At the r2SCAN+rVV10 level, a surface Ti atom (bonded to 9 Ti, and to C and O of the adsorbate; level with the adsorbate-free surface's top heavy atom; one of 3 alike) beside the adsorbed product of the step CoCp(CO)2 → Co(C5H5)(CO)* + CO* on uncovered (0001) face of titanium (areal coverage of 0.84 per square nanometer) (remark: the product may have lower forms) shows a shortest bond length Ti-Ti of 2.75 Å, a longest bond length Ti-Ti of 3.22 Å, a bond length Ti-C (to the adsorbate) of 2.09 Å and a bond length Ti-O (to the adsorbate) of 2.13 Å.